First-principles data

DFT (r2SCAN) run on Li3Pd2H3 (space group I4/mmm) finished: bulk modulus B0 = 51 GPa
DFT (r2SCAN) run on CuSbSe (space group Pmn21) finished: bulk modulus B0 = 73 GPa
r2SCAN+rVV10 run on Cu2BeSiTe4 (space group I-4) finished: bulk modulus B0 = 62 GPa
DFT (r2SCAN) run on V2Mo4N7 (space group P63mc) finished: bulk modulus B0 = 358 GPa
r2SCAN+U run on KCu3Ni3In(P2O7)4 (space group P2) finished: bulk modulus B0 = 121 GPa
DFT (r2SCAN) run on Ag24BeSi7O32 (space group R3) finished: bulk modulus B0 = 111 GPa
DFT (PBEsol) run on NaLa3Zn4Sn4 (space group P-6m2) finished: bulk modulus B0 = 54 GPa
DFT (r2SCAN) run on Mg2CoIr5B2 (space group P4/mbm) finished: bulk modulus B0 = 236 GPa
r2SCAN+U run on Ni8CrGe7Te8O48 (space group C2) finished: bulk modulus B0 = 156 GPa
DFT (r2SCAN) run on Ni2SbTe2 (space group P63/mmc) finished: bulk modulus B0 = 39 GPa
r2SCAN+rVV10 run on MgIn2SeS3 (space group C2/m) finished: bulk modulus B0 = 72 GPa
r2SCAN+rVV10 run on SeO2 (space group Pbca) finished: bulk modulus B0 = 28 GPa
DFT (r2SCAN) run on Zr7WB16 (space group P6/mmm) finished: bulk modulus B0 = 253 GPa
DFT (r2SCAN) run on Ta2W2As (space group I4/mmm) finished: bulk modulus B0 = 236 GPa
DFT (r2SCAN) run on Mo6Ni16As7 (space group Fm-3m) finished: bulk modulus B0 = 198 GPa
DFT (r2SCAN) run on Ca3IrO6 (space group R-3) finished: bulk modulus B0 = 115 GPa
r2SCAN+rVV10 run on CaTe2O2F10 (space group P-1) finished: bulk modulus B0 = 17 GPa
DFT (r2SCAN) run on Li2CaHgAl6Si6O24 (space group P-3) finished: bulk modulus B0 = 94 GPa
DFT (r2SCAN) run on USbSe (space group P4/nmm) finished: bulk modulus B0 = 69 GPa
r2SCAN+rVV10 run on InGeI3 (space group R-3) finished: bulk modulus B0 = 18 GPa
DFT (r2SCAN) run on V2S (space group P4/nmm) finished: bulk modulus B0 = 65 GPa
r2SCAN+rVV10 run on KSr7Bi3Te3 (space group R3) finished: bulk modulus B0 = 31 GPa
r2SCAN+rVV10 run on PbCd2S3 (space group Pmn21) finished: bulk modulus B0 = 46 GPa
r2SCAN+rVV10 run on Ga2Al2GeSb2Te (space group P21212) finished: bulk modulus B0 = 56 GPa